| formula | symmetry | system | functional | remark | result |
|---|---|---|---|---|---|
| VN | P-6m2 | Na substituting for vanadium (Na_V), chemical-potential range limited by precipitation of the pure elements or by vacancies forming spontaneously, without other compounds as competing phases | PBEsol on r2SCAN geometries | not checked against measurements; a structure wasn't relaxed in its final electronic state | solution energy (V-rich, Na from bulk Na) 5.66 eV; solution energy (N-rich, Na from bulk Na) 2.90 eV |
| Ru2Al3 | I4/mmm | Nb substituting for Ru (Nb_Ru) | DFT-r2SCAN | not checked against measurements | solution energy (against bulk Nb and bulk Ru) 1.80 eV |
| Mo2C | Pbcn | Hf substituting for Mo (Hf_Mo) | DFT-r2SCAN | not checked against measurements | solution energy (against bulk Hf and bulk Mo) -1.14 eV |
| ZnSnO3 in non-crystalline form | - | one H2O molecule, lowest-energy site in one cell, centered 2.42 Å from the nearest atom of the pristine glass, shortest contact H–O 1.71 Å | PBE0-D3(BJ) on r2SCAN+rVV10 geometries | not checked against measurements; a learned potential made the glass; for the intact gas, which may also react with the glass; the energy may include a settling of the glass; a lower site may be missing | solution energy (from the free gas, negative if bound) -0.35 eV |